Q: What does r2SCAN give for monoclinic Cr5V3Ta3Ti [No. 6]?
A: The bulk modulus is 228 GPa.

Task: estimate the r2SCAN+rVV10 result for cubic AgCl(100) deposited on cubic RuS2(100).
Answer: work of separation 1.26 J/m², shortest distance across 2.50 Å and interface dipole -0.672 eV

Q: What does r2SCAN+rVV10 give for cubic CaF2(111) deposited on tetragonal Bi2O2Se(112), coincidence cell 2?
A: The work of separation is 0.377 J/m², the shortest distance across is 2.50 Å and the interface dipole is -0.0989 eV.

Task: estimate the r2SCAN+rVV10 with HSE06 band edges result for Pm-3m CoGa(110) on Fm-3m LiF(100) (remark: this method failed a lab check: a barrier's change between two metals on one substrate).
Answer: electron barrier 6.89 eV and hole barrier 4.96 eV

Q: What does r2SCAN+rVV10 give for P63mc GaN(10-10) on P-3m1 La2O2S(01-11)?
A: The work of separation is 1.09 J/m², the shortest distance across is 1.86 Å and the interface dipole is 0.759 eV.

Q: What does r2SCAN+rVV10 give for cubic Fe4N(110) deposited on cubic MgPd(110)?
A: The work of separation is 2.50 J/m², the shortest distance across is 2.50 Å and the contact potential is -0.0883 eV.

Task: estimate the r2SCAN+rVV10 result for cubic ScN(100) deposited on rhombohedral MgCN2(01-12).
Answer: work of separation 1.02 J/m², shortest distance across 2.30 Å and interface dipole -0.0153 eV

Q: What does r2SCAN+rVV10 with HSE06 band edges give for orthorhombic Y4C5(110) on top of NaCl-type NaH(100) (remark: this method failed a lab check: a barrier's change between two metals on one substrate)?
A: The electron barrier is 1.30 eV and the hole barrier is 3.59 eV.

Task: estimate the r2SCAN result for cubic PtRuHo2 [No. 225] (remark: 4f moments left out).
Answer: magnetic moment 0.0 μB/atom

Task: estimate the r2SCAN result for hexagonal CuY3GeS7 [No. 173].
Answer: strain at the best simple match to GaAs(111) that keeps its symmetry 18.6 %

Q: What does r2SCAN+rVV10 with HSE06 band edges give for rock-salt MgO(100) on an orthorhombic GeSe(100) substrate?
A: The valence offset (film less substrate) is -1.65 eV and the conduction offset (film less substrate) is 3.71 eV.

Task: estimate the r2SCAN+rVV10 result for cubic TiN(100) deposited on PbFCl-type NdOCl(001).
Answer: shortest distance across 3.07 Å and interface dipole -0.0200 eV

Q: What does HSE06+SOC give for the Ga0.5In0.5As/Al0.5Ga0.5As0.9375Sb0.0625 heterojunction (substrate: AlAs(001))?
A: The electron barrier from the first layer into the second is 0.714 eV, the hole barrier from the first layer into the second is 0.317 eV, the calculated first layer's gap is 0.767 eV and the calculated second layer's gap is 1.80 eV.

Q: What does r2SCAN+rVV10 give for cubic VH2(111) deposited on cubic BaTe(100)?
A: The shortest distance across is 2.77 Å and the interface dipole is 1.13 eV.

Q: What does r2SCAN give for monoclinic Al6Ni6Ta5Hf [No. 8]?
A: The states at Fermi level is 0.65 per eV per atom.

Task: estimate the HSE06 result for rhombohedral Hf2CdCaO6 [No. 148].
Answer: calculated band gap 5.2 eV

Q: What does r2SCAN+rVV10 give for AuCu3-type TmIn3(100) deposited on fcc Cu(100), coincidence cell 2?
A: The work of separation is 2.50 J/m², the shortest distance across is 2.52 Å and the contact potential is -0.969 eV.

Task: estimate the r2SCAN+rVV10 with HSE06 band edges result for orthorhombic MgSiN2(100) on a 4H SiC(10-10) substrate, coincidence cell 2.
Answer: valence offset (film less substrate) -0.326 eV and conduction offset (film less substrate) 2.12 eV

Task: estimate the r2SCAN+rVV10 with HSE06 band edges result for hexagonal WN(10-12) on top of zinc-blende BeTe(100) (remark: this method failed a lab check: a barrier's change between two metals on one substrate).
Answer: electron barrier 0.912 eV and hole barrier 1.47 eV

Task: estimate the PBEsol result for Zr6Ge2B [P-62m].
Answer: calculated band gap 0.0 eV

Task: estimate the r2SCAN with HSE06 band edges result for BP(001) with a Hf overlayer (remark: this method failed a lab check: a barrier's change between two contacts on one III–V crystal; this method failed a lab check: a barrier's change between two nitrides or other such compounds on Si or Ge).
Answer: electron barrier 0.565 eV and hole barrier 1.38 eV

Task: estimate the r2SCAN+rVV10 with HSE06 band edges result for the 2D heterostructure HfS2/MoTeS.
Answer: electron barrier from the lower sheet into the upper -0.111 eV

Q: What does r2SCAN+rVV10 with HSE06 band edges give for rock-salt KF(100) on a β-K2SO4(001) substrate?
A: The valence offset (film less substrate) is -1.21 eV and the conduction offset (film less substrate) is -0.392 eV.

Q: What does r2SCAN+rVV10 give for cubic ZnS(110) deposited on tetragonal Bi2O2Se(103)?
A: The work of separation is 0.611 J/m², the shortest distance across is 1.97 Å and the interface dipole is 0.744 eV.